DFT results

1. monoclinic vanadium tetraphosphide (001) (No. 12), 4.9 Å thin film: DFT-r2SCAN average DOS within approximately ±0.2 eV of the Fermi level 0.767 states/eV per atom
2. Zr2S3 (C2/m), (010) surface, 10.7 Å film: DFT-HSE06 average DOS within approximately ±0.2 eV of the Fermi level 0.358 states/eV per atom
3. Zr2Ni2In (Cmmm), (110) surface, 7.5 Å film: DFT (LDA) average DOS within approximately ±0.2 eV of the Fermi level 1.056 states/eV per atom
4. rhombohedral Ru-Ni-Cu compound Ru<sub>2</sub>Ni<sub>2</sub>Cu<sub>3</sub> (No. 160): AM05 average DOS within approximately ±0.2 eV of the Fermi level 1.017 states/eV per atom
5. hexagonal zirconium(II) oxide: optB86b-vdW average DOS within approximately ±0.2 eV of the Fermi level 0.043 states/eV per atom
6. rhombohedral Ir-Rh-Co-Al compound IrRh<sub>2</sub>CoAl<sub>4</sub> (10-10) (No. 166), 4.8 Å thin film: DFT-r2SCAN average DOS within approximately ±0.2 eV of the Fermi level 0.465 states/eV per atom, spin polarisation near the Fermi level -20.16 %, largest atomic spin magnetic moment 1.761 Bohr magnetons
7. tetragonal Pt-Au compound Pt<sub>5</sub>Au (110) (No. 123), 7.9 Å thin film: r2SCAN+SOC average DOS within approximately ±0.2 eV of the Fermi level 1.249 states/eV per atom
8. TaSn2S6 (C2/m): DFT-r2SCAN average DOS within approximately ±0.2 eV of the Fermi level 0.176 states/eV per atom